Calculated properties

the gas-phase dissociative ionization e⁻ + BCl3(NMe3) → BCl3⁺ + NMe3 + 2 e⁻; PBE0-D3(BJ)//ωB97X-D3(BJ) (remark: not checked against measurements); 0 K thermochemical limit for the reaction 12.53 eV